crystal & space group & system & theory & remark & result \\
\hline
Pb6Se2S3 & C2, no. 5 & - & hybrid DFT (HSE06) & - & calculated band gap 0.00 eV \\
BaMgSO & Cmcm, no. 63 & - & DFT (r2SCAN) & - & me* 0.50 mₑ \\
ordered Ga0.8In0.2N & Immm, no. 71 & - & DFT-PBEsol & - & mh* (harmonic average over directions) 0.610 mₑ; shear modulus (VRH average) 130.6 GPa; VRH-averaged elastic modulus E 325.7 GPa; max. Γ phonon freq. (computed cell) 628.0 cm^-1; Voigt-Reuss-Hill Poisson ratio ν_VRH 0.247; longitudinal wave speed cL in a polycrystal 7.131 km s⁻¹ \\
VMoS4 & Pm & - & HSE06+D3(BJ) & - & V/N 16.0 A^3/atom \\
InBN2 & P-4m2, no. 115 & - & DFT-PBEsol & without LO-TO splitting & highest Γ-point phonon frequency 881 cm^-1 \\
Ta4WV & P4/mmm, no. 123 & - & DFT (r2SCAN) & without LO-TO splitting & highest Γ-point phonon frequency 219 cm^-1 \\
La2NiCuGe2 & P-6m2, no. 187 & - & hybrid DFT (HSE06) & without LO-TO splitting & highest Γ-point phonon frequency 213 cm^-1 \\
ordered Hg0.2Zn0.8S0.4Se0.6 & R3m, no. 160 & - & HISS & - & me* 0.16 mₑ \\
AuCu4 & I4/m, no. 87 & - & EAM (force field) & without LO-TO splitting & highest Γ-point phonon frequency 221 cm^-1 \\
Li2CaMgBrCl5 & P1, no. 1 & - & optB88-vdW & doubtful & mh* (harmonic average over directions) 1.951 mₑ \\
Cd3HgZn2Se6 & P3m1, no. 156 & - & PET-OMat-S (machine-learned potential) & - & shear modulus (VRH average) 18.02 GPa; VRH-averaged elastic modulus E 47.88 GPa; single-crystal elastic constant C11 69.61 GPa; single-crystal elastic constant C12 36.48 GPa; single-crystal elastic constant C13 30.59 GPa; single-crystal elastic constant C33 85.48 GPa \\
zincblende SiC & - & +4.5% biaxial strain in the (111) plane & DFT-PBEsol & - & lowest optical-branch frequency at the BZ center (negative for an imaginary mode) 692.7 cm^-1 \\